First-principles data

Calculations on orthorhombic FeAlF5 [Immm] with r2SCAN+U yield a minimum zone-centre optical phonon frequency over the two magnetic orderings of 25 cm-1 and a spin-phonon frequency shift Δω at Γ of 1 cm-1. Calculations on orthorhombic sodium iron trifluoride (NaFeF3) [Pnma] with r2SCAN+U yield a minimum zone-centre optical phonon frequency over the two magnetic orderings of 60 cm-1 and a spin-phonon frequency shift Δω at Γ of 3 cm-1.